DFT results

| compound | case | method | remark | result |
|---|---|---|---|---|
| hydrogenated amorphous silicon carbide (SiC:H) with 42% H (modelled as Si40C44H60) | reaction Si-H + HCl → Si-Cl + H2 of one molecule with one Si-H bond, at one 1.51 Å bond picked as typical, with the attacked Si bonded to 1 H and 3 C, and the leaving H to 1 Si, at the transition state | r²SCAN+rVV10 | the glass is a bond-switching model | ν_imag (rest of the glass frozen) 47 cm^-1; interatomic distance from the attacked Si center to the leaving-group H 2.30 Å; Si···Cl separation of the attacked centre and the guest molecule's Cl 3.23 Å; distance between the Cl of the molecule and the transferred H 2.02 Å; H(leaving)–H(transferred) distance 0.77 Å |
| amorphous Si36N22C28H54 (SiCN:H, [H] = 39 at.%) | reaction Si-CH3 + H2O → Si-OH + CH4 of one molecule with one Si-CH3 bond, at one 1.87 Å bond picked as typical, with the attacked Si bonded to 1 H and 3 C, and the leaving C to 3 H and 1 Si at angles of 105°, 113° and 114° to the bond, at the transition state | r²SCAN+rVV10 | the glass is a bond-switching model | ν_imag (rest of the glass frozen) 1144 cm^-1; interatomic distance from the attacked Si center to the leaving-group C 2.20 Å; Si···O separation of the attacked centre and the guest molecule's O 1.98 Å; distance between the O of the molecule and the transferred H 1.19 Å; C(leaving)–H(transferred) distance 1.39 Å |
| organosilicate glass (SiCOH) with CH3/Si = 1 (Si22C22O33H66 model) | reaction Si-CH3 + H2O → Si-OH + CH4 of one molecule with one Si-CH3 bond, TS at a single typical site (before reaction: bond length 1.84 Å, Si under attack with 3 O and 1 C neighbors, departing C with 3 H and 1 Si at 109°, 111° and 113° to the bond) | r²SCAN+rVV10 | the glass is a bond-switching model | ν_imag (rest of the glass frozen) 1144 cm^-1; interatomic distance from the attacked Si center to the leaving-group C 2.26 Å; Si···O separation of the attacked centre and the guest molecule's O 1.80 Å; distance between the O of the molecule and the transferred H 1.21 Å; C(leaving)–H(transferred) distance 1.35 Å |